Computed values

With r2SCAN with semicore states, we obtain for a Zn atom (bonded to 5 O at 2.02 to 2.10 Å) in a-InGaZnO4 (cooling rate 3 K/ps) (pristine, quenched model 3) (remark: such values missed their lab check; a learned potential made the glass) a C_Q (e²qQ/h) of ⁶⁷Zn of 15.0 MHz.
Calculations on SiMe3(NEt2) adsorbed on amorphous HfO2 with 6.7 OH per nm² (molecular adsorption, coverage 0.84 nm⁻²) with r2SCAN+rVV10 (remark: one small patch, and a learned potential made the glass) yield a deformation energy of the surface of 0.07 eV, an adsorbate preparation energy of 0.11 eV, an E_int between the deformed adsorbate and surface of -1.28 eV and a non-local dispersion part of the adsorption energy of -0.60 eV.
With HSE06 ΔSCF, we obtain for an O atom (bonded to 2 Si at 1.63 to 1.65 Å with an angle of 120°; 5.2 Å from the defect's centre; 1.9 Å into the Si from the interface) at interstitial H (charge 0; spin moment 1 μB; 0.4 Å into the Si from the interface) in a stack of Si4O5N2/Si(001) (remark: atoms' shifts narrowly missed their lab check; one small model of the interface; the mean of any spin-split line; includes this model's interface dipole) an oxygen 1s binding energy minus its average over the interior of the amorphous Si4O5N2 lacking the defect of -1.39 eV.
With LAK on r2SCAN geometries, we obtain for an O atom (bonded to 3 In at 1.99 to 2.11 Å) in a-In-Zn-O (cation ratio In:Zn = 5:1) (pristine, quenched model 2) (remark: such values missed their lab check; a learned potential made the glass) a ¹⁷O quadrupolar coupling constant C_Q of 4.29 MHz.
With DFT (PBEsol), we obtain for the 1/2⟨110⟩ 60° dislocation in Al [Fm-3m] (Burgers vector 1/2⟨110⟩, line along ⟨110⟩, glide plane (111), dipole array with cores 24 Å apart) (remark: not checked against measurements) a min. ΔV_Voronoi/V_bulk at the core of -2.6 %, a maximum change in atomic Voronoi volume relative to bulk at the dislocation core of 8.2 % and a w_edge (25–75% of the edge slip) of 8.9 angstrom.
Calculations on a surface Ni atom (bonded to 5 Si, and to Si of the adsorbate; level with the adsorbate-free surface's top heavy atom) beside reacted Si2H6 (split into H4Si2 (on Ni) and 2 × H (on Si)) on clean NiSi(010) surface (indexed in Pnma with b as the shortest axis) (θ = 0.89 nm⁻²) with RPBE ΔSCF on r2SCAN+rVV10 geometries (remark: its lab check passed, but had no case like this; the thin slab distorts; the surface is metastable, as it has a lower form; its calibration, in a metal, may not carry over; other products may be lower) yield a Ni 2p3/2 core-level binding energy relative to EF (calibrated against one experimental peak) of 853.27 eV.
Calculations on the reaction SiH3* + H* → SiH2* + H2(g) (elimination from an adsorbed fragment; the group's H leaves with the other site's H) at the two atoms of one dimer (Ge-SiH3 and Ge-H) on otherwise H-terminated Ge(001)-(2×1) (2.56 nm² simulation cell) with transition-state theory on RPBE//r2SCAN+rVV10 (remark: not checked against measurements; a spin crossing wasn't calculated) yield a log10 of the rate constant in s⁻¹ at 300 °C of -3.1, a log10 of the rate constant in s⁻¹ at 400 °C of -0.3 and a log10 of the rate constant in s⁻¹ at 500 °C of 1.8.
Calculations on gaseous IrF3 (name: iridium trifluoride) with ωB97M-V//ωB97X-D3(BJ) (remark: not checked against measurements) yield a vertical IP of 11.21 eV and an electron affinity (vertical) of 2.48 eV.